DFT results

Compound & Functional & Remark & Result \\
\hline
single adsorbed platinum atom on (0001)-oriented ruthenium strained 3% in biaxial tension & transition-state theory on PBEsol & not checked against measurements; the prefactor is assumed, and may be tenfold off & hopping rate per path in the easiest direction at 25 °C 110000 s⁻¹; hopping rate per path in the easiest direction at 100 °C 4.9e+06 s⁻¹; hopping rate per path in the easiest direction at 250 °C 4.1e+08 s⁻¹; hopping rate per path in the easiest direction at 400 °C 5.1e+09 s⁻¹ \\
a single Ni adatom on Ta(110) under 1.5% of biaxial tension & transition-state theory on RPBE with r2SCAN+rVV10's prefactor & not checked against measurements & hopping rate per path in the easiest direction at 25 °C 13000 s⁻¹; hopping rate per path in the easiest direction at 100 °C 570000 s⁻¹; hopping rate per path in the easiest direction at 250 °C 4.1e+07 s⁻¹; hopping rate per path in the easiest direction at 400 °C 4.3e+08 s⁻¹ \\
P adatom on single-layer 1T-HfS2 & transition-state theory on PBEsol & the same calculation in r2SCAN+rVV10 missed its lab check on barriers; the prefactor is assumed, and may be tenfold off; only a scale, as the barrier is under 3 kT & hopping rate per path in the easiest direction at 400 °C 8.7e+11 s⁻¹ \\
Mg adatom on Mo(211) & transition-state theory on r2SCAN+rVV10 & this method missed its lab check on barriers; the program warned about an electronic state; the slab's magnetism may be an artefact & hopping rate per path in the easiest direction at 25 °C 4.5e+08 s⁻¹; hopping rate per path in the easiest direction at 100 °C 2.7e+09 s⁻¹; hopping rate per path in the easiest direction at 250 °C 2e+10 s⁻¹; hopping rate per path in the easiest direction at 400 °C 6.2e+10 s⁻¹ \\
Sn adatom on single-layer 1T-ZrS2 & transition-state theory on r2SCAN+rVV10 & this method missed its lab check on barriers; may depend on the cell and k-mesh & hopping rate per path in the easiest direction at 25 °C 49000 s⁻¹; hopping rate per path in the easiest direction at 100 °C 1.7e+06 s⁻¹; hopping rate per path in the easiest direction at 250 °C 9.9e+07 s⁻¹; hopping rate per path in the easiest direction at 400 °C 9.4e+08 s⁻¹ \\
single Nb atom adsorbed on the pristine β-Mo2N(001) surface & transition-state theory on rev-vdW-DF2 & the same calculation in r2SCAN+rVV10 missed its lab check on barriers; the adatom is metastable, as it's lower once it enters or rearranges the surface & hopping rate per path in the easiest direction at 25 °C 10 s⁻¹; hopping rate per path in the easiest direction at 100 °C 2100 s⁻¹; hopping rate per path in the easiest direction at 250 °C 850000 s⁻¹; hopping rate per path in the easiest direction at 400 °C 2.4e+07 s⁻¹ \\
Ni adatom on Ir(100) & transition-state theory on RPBE with r2SCAN+rVV10's prefactor & the same calculation in r2SCAN+rVV10 missed its lab check on barriers; functionals disagree on its spin & hopping rate per path in the easiest direction at 25 °C 0.24 s⁻¹; hopping rate per path in the easiest direction at 100 °C 110 s⁻¹; hopping rate per path in the easiest direction at 250 °C 110000 s⁻¹; hopping rate per path in the easiest direction at 400 °C 5.4e+06 s⁻¹ \\
a single Pt adatom on monolayer WSe2 under 3% of biaxial tension & transition-state theory on r2SCAN+rVV10 & this method missed its lab check on barriers & hopping rate per path in the easiest direction at 25 °C 0.29 s⁻¹; hopping rate per path in the easiest direction at 100 °C 130 s⁻¹; hopping rate per path in the easiest direction at 250 °C 130000 s⁻¹; hopping rate per path in the easiest direction at 400 °C 6.4e+06 s⁻¹ \\